Computed values

* Ir1 Si3 Tb1 (space group I4mm): PBE volume 17.3 Å³ per atom
* Nb3Ni (space group Pm-3n): PBE volume 16.5 Å³ per atom